Crystal & Case & Theory & Remark & Quadrupole coupling C_Q of ¹¹⁵In [MHz] \\
\hline
low-density a-InGaZnO$_4$ model with ρ = 5.24 g·cm⁻³ & In atom (bonded to 5 O; 3.44 Å from the defect) at interstitial H (charge -1; as H on metal; nearest metals Ga at 1.6 Å, Zn at 1.8 Å, Ga at 3.0 Å, Zn at 3.2 Å and Ga at 3.3 Å) & HSE06 on r²SCAN geometries & such values missed their lab check, which had only other elements; a learned potential made the glass; usually not the lowest form at this charge & -206 \\